DFT results

Formula	Case	Method	Remark	Base-10 logarithm of the per-site net rate in s⁻¹ at 150 °C, assuming no competing reactions	Base-10 logarithm of the per-site net rate in s⁻¹ at 250 °C, assuming no competing reactions	Base-10 logarithm of the per-site net rate in s⁻¹ at 350 °C, assuming no competing reactions
a-HfO₂ (6.7 OH/nm²)	reaction O-H* + HfCl4 → O-HfCl3* + HCl at a full inhibitor layer of octylphosphonic acid (bound by OctPO3H2 + OH* → PC8H17O3* + H* + H2O; 5.0 per nm²), 1.19 nm² cell, gas at 10 Pa	transition-state theory on HSE06-D3(BJ)//r2SCAN+rVV10	not checked against measurements; a surface atom is drawn up, over an unknown barrier; from a constrained structure, not a true saddle; one patch of a glass that a learned potential made; the final products' energy is unknown; the reference layer relaxed to a lower form; with estimated vibrations	-61.2	-49.7	-41.9